DFT results

crystal	symmetry	system	functional	remark	result
dipotassium hexafluoronickelate (K2NiF6)	Fm-3m	(110) surface, 8.6 Å film	r2SCAN+rVV10	-	calculated minimum direct energy gap 2.141 eV
Ge5Te6	C2/m	-	HISS	-	D(E) averaged from about 0.4 eV below to about 0.4 eV above EF 0.366 states/eV per atom
Cd3Mg3Se4Te2	P3m1	neutral cadmium on the tellurium site (next to 4 Cd), 48-atom cell	DFT-r2SCAN	-	mean radial shift ⟨Δr⟩ of the defect's first neighbours (negative if inward) -0.004 Å; maximum host-atom displacement Δr_max 0.181 Å
Ag2GeSbS4	Pmn21	Bi substituting for Sb, 1 in 4	DFT-r2SCAN	-	D(E) averaged from about 0.4 eV below to about 0.4 eV above EF 0.124 states/eV per atom
Ge8Ru2AsP7	P1	middle pair	DFT-HSE06	-	cell length a 8.913 Å; b lattice parameter 9.473 Å; c-axis lattice parameter 9.833 Å; closest separation of the As atom pair 3.975 Å
Pd7La	Fm-3m	lanthanum-site zirconium, 1 in 4	MN15-L	-	D(E) averaged from about 0.4 eV below to about 0.4 eV above EF 0.897 states/eV per atom
U2Pt2In	P42/mnm	(100) surface, 14.8 Å film	GAM	-	magnetic moment per atom 1.01 μB per atom
Ba3Na3AsSb2	P-62m	(10-10) surface, 7.2 Å film	DFT-HSE06	-	EA 2.38 eV
CdMg2HgS3Se	Amm2	-	WC	doubtful: it includes the strain energy of another functional's geometry	formation energy from the elements -0.89 eV atom⁻¹
SnPbMgSe3	P3m1	-	DFT-r2SCAN	-	mh* (harmonic average over directions) 0.184 m0
WNbGe2Si2	P4mm	neutral missing niobium atom, 24-atom cell	r2SCAN+D3(BJ)	-	D(E) averaged from about 0.4 eV below to about 0.4 eV above EF 0.331 states/eV per atom
GaIn7Se6S2	P1	neutral gallium on the indium site (site 6 of 7), 32-atom cell	r2SCAN+D3(BJ)	-	mean radial shift ⟨Δr⟩ of the defect's first neighbours (negative if inward) -0.155 Å; maximum host-atom displacement Δr_max 0.164 Å
Rb2GeCl3Br	Fmm2	-	PET-OMAD-S (machine-learned potential)	-	mean atomic volume 31.8 Å³/atom
Ir3Sc2Y	P4/mmm	-	DFT-r2SCAN	-	formation energy from the elements -1.05 eV atom⁻¹
Al8CuRh2	C2/m	-	DFT-HSE06	-	calculated electronic band gap 0.00 eV
AgPdSc2	Fm-3m	-	HISS	-	D(E) averaged from about 0.4 eV below to about 0.4 eV above EF 0.538 states/eV per atom
InPdPtY	P6_3mc	yttrium-site strontium, 1 in 8	DFT-PBEsol	-	substitution energy E_sub 1.30 eV
PtNb2	-	(101) slab, about 12 Å thick	HSE12s	-	calculated electronic band gap 0.00 eV
AlGaNAs	Pmn2_1	-	WC	-	D(E) averaged from about 0.4 eV below to about 0.4 eV above EF 0.053 states/eV per atom
HfTlS2Cl	P2_1/m	-	DFT-HSE06	-	shortest interatomic distance 2.427 Å
CuCrSc4C4	Cm	-	DFT-PBEsol	-	calculated electronic band gap 0.00 eV
AuYMg2	F-43m	yttrium-site scandium, 1 in 8	DFT-r2SCAN	-	cell length a 6.953 Å; average of the 8 shortest interatomic distances from the doping site 2.902 Å; volume change per atom -1.187 %
RbBrF2	R-3m	(11-20) surface, 9.1 Å film	DFT-r2SCAN	-	valence band maximum below the vacuum level 6.45 eV
In4Ag5	P-1	(010) surface, 9.1 Å film	DFT-HSE06	-	calculated electronic band gap 0.00 eV
VMo2WS8	P3m1	sulfur-site antimony (site 4 of 8), 1 in 24	r2SCAN+D3(BJ)-ATM	-	D(E) averaged from about 0.4 eV below to about 0.4 eV above EF 0.168 states/eV per atom; electron spin polarization in an energy window around EF -7.66 %; net spin magnetic moment per cell 3.586 μ_B; maximum site-projected spin moment 1.008 μ_B
ZrOTe	P4/nmm	sheet, 2 layers	r2SCAN+D3(BJ)	-	EA 4.52 eV
HgCu2SiSeTe3	Cm	mercury-site cadmium, 1 in 4	DFT-r2SCAN	-	cell length a 8.551 Å; b lattice parameter 8.581 Å; c-axis lattice parameter 7.160 Å; average of the 4 shortest interatomic distances from the doping site 2.802 Å; volume change per atom -0.066 %
LaLuO2Bi2S4	Imma	-	r2SCAN+D3(BJ)	-	avg. distance from La to its 4 NNs 2.393 Å
CdMgS2	P-4m2	-	PET-OMat-S (machine-learned potential)	-	bulk modulus B 54 GPa
CN	Pnnm	B substituting for C, 1 in 16	LAK	doubtful: it includes the strain energy of another functional's geometry	substitution energy E_sub -1.86 eV
FeMnSi	P-62m	(10-10) surface, 10.9 Å film	HSEsol	-	calculated electronic band gap 0.00 eV
GaInAl2P3Sb	Amm2	-	DFT-PBEsol	-	Vickers hardness HV from an empirical formula 5.702 GPa; aggregate compressional wave velocity VP 5.514 km s⁻¹; vt (polycrystal) 3.072 km s⁻¹; ΘD (elastic) 355.5 K